| Formula | Symmetry | Method | Hyperbolic bandwidth [eV] | C*ab | L* value | red–green coordinate a* | Color coordinate b* | Smallest principal plasma frequency ħω_p [eV] |
|---|---|---|---|---|---|---|---|---|
| Pt₂Mg₇C | No. 139 | DFT (r2SCAN) | 0.00 | 2 | 90 | -2 | 2 | 2.52 |
| Al₃AuMg₂ | No. 63 | DFT (r2SCAN) | 0.00 | 1 | 90 | 0.00 | 1 | 5.63 |